free-standing (100) slab of polar orthorhombic (Pca21) HfO2 with 6 cation layers, polar axis c, 1×2 cell, bare, doped with 2 N for O and 1 O vacancy per 51 Å² cell, dopants in the outermost cation layer
functional: one-shot HSE06 on r2SCAN+rVV10 orbitals and geometries
remark: not checked against measurements; the doped film is only metastable; the k-mesh can miss a band edge
ionisation energy at the face closer to the dopants: 7.69 eV
ionisation energy of the far face: 7.95 eV
electron affinity Eea of the film face nearer the dopant atoms: 2.63 eV
E_vac − E_CBM at the far surface: 2.89 eV
calculated bandgap energy (counting any surface states): 5.06 eV

free-standing (011) slab of monoclinic (P21/c) Hf0.5Zr0.5O2 with 3 cation layers, bare, with alternating planes of hafnium and zirconium
functional: HSE06 on r2SCAN+rVV10 geometries
remark: this method missed its lab check; the k-mesh can miss a band edge
ionisation potential from the bulk valence band maximum at the higher-vacuum-level face: 7.91 eV
ionisation energy from the bulk band edge (face with the lower vacuum level): 7.11 eV

free-standing (100) slab of monoclinic (P21/c) ZrO2 with 6 cation layers, uncovered surfaces, 2×1 periodic cell
functional: r2SCAN+rVV10
remark: the same calculation in HSE06 missed its lab check; the k-mesh can miss a band edge
mean bulk-based ionization potential (IP) of the top and bottom surfaces: 7.78 eV